AgCuN2O2Pb2 (Pm, No. 6) was studied in HSE06 (remark: doubtful: it relaxed to a cell whose proportions differ from the given one's by over 8%), where its volume equals 18.8 Å³/atom.
CdS2TeZn2 (P3m1, No. 156) was studied in Stillinger-Weber (force field), where its volume equals 24.4 Å³/atom.